DFT results

Compound & Symmetry & System & Theory & Remark & Result \\
\hline
Rb$_2$RhCo$_2$S$_4$ & Fmmm, no. 69 & (110)-oriented surface, film thickness 4.9 Å & LDA & - & ionization energy 2.7 eV \\
ordered InP$_{0.5}$Sb$_{0.5}$ & P$\bar{1}$, no. 2 & - & AM05 & - & density of states within about 0.4 eV of the Fermi level 0.327 states/eV per atom \\
Ta$_2$NbRu & Fm$\bar{3}$m, no. 225 & (110)-oriented surface, film thickness 13.5 Å & HSE06 & - & work function 4.5 eV \\
Cu$_8$Si & I4/mmm, no. 139 & (101)-oriented surface, film thickness 13.1 Å & r²SCAN & - & density of states within about 0.2 eV of the Fermi level 0.282 states/eV per atom \\
CdIn$_2$O$_4$ & I4$_1$/amd, no. 141 & gadolinium on the indium site ($\mathrm{Gd_{In}}$), 1/8 substitution & PBEsol & - & net spin moment of the cell 7 μB; largest spin moment on one atom 6.836 μB \\
Cs$_2$AsTe$_3$ & P2$_1$/c, no. 14 & neutral missing arsenic atom ($\mathrm{V_{As}}$), 24-atom simulation cell & DD-RSH-CAM & doubtful & calculated widest gap near the Fermi level 1.010 eV \\
Ti2GaN & R3m & (11-20) surface, 4.4 Å film & r²SCAN & - & mean distance to the nearest neighbour 2.139 Å; distance between the film's outermost nuclei 2.890 Å; shortest distance between two atoms 1.912 Å \\
Ta$_{16}$Ru$_2$C$_9$ & R3m, no. 160 & far configuration & PET-OMAD-S (machine-learned potential) & - & interaction energy of the pair (negative for attraction) -0.062 eV \\
cubic BaZrO$_3$ & Pm$\bar{3}$m, no. 221 & yttrium on the barium site ($\mathrm{Y_{Ba}}$), 1/8 substitution & PBEsol & doubtful & substitution energy 1.3 eV \\
CuV$_2$F$_{12}$ & - & oxygen on the fluorine site ($\mathrm{O_{F}}$) (site 6 of 6) in a sheet, O doping level: 8.33% & HSE06 & - & calculated widest gap near the Fermi level 2.285 eV; calculated gap between filled and empty levels 2.285 eV; net spin moment of the cell 2 μB; largest spin moment on one atom 1.238 μB \\
CaAg$_2$ZnF$_8$ & C2/m, no. 12 & neutral missing silver atom ($\mathrm{V_{Ag}}$), supercell size: 24 atoms, reference: pure elements & MACE-MPA-0 (machine-learned potential) & - & defect formation energy 2.7 eV \\
Rh3CoNi3Al7 & P1 & neutral Ni-on-Al antisite (site 4 of 7), 28-atom cell, from the pure elements & OFR2 & doubtful: it includes the strain energy of another functional's geometry & defect formation energy 1.5 eV \\
Co$_2$PdAl$_3$ & P4/mmm, no. 123 & neutral missing palladium atom ($\mathrm{V_{Pd}}$), supercell size: 24 atoms, reference: pure elements & PBEsol & - & defect formation energy 1.9 eV \\
Cd$_6$MgZnS$_8$ & Pm, no. 6 & - & BLYP & doubtful: it includes the strain energy of another functional's geometry & energy of mixing from Cd3ZnS4 and Cd3MgS4 in the R3m structure 0.345 meV/atom \\
Sr$_2$NF & - & (001) slab, roughly 13 Å in thickness, outermost F sites occupied by Cl & HSE06 & - & electron affinity 1.4 eV \\
Y$_3$Pt$_2$Si$_3$ & Cmcm, no. 63 & - & r²SCAN & - & density of states within about 0.4 eV of the Fermi level 0.332 states/eV per atom \\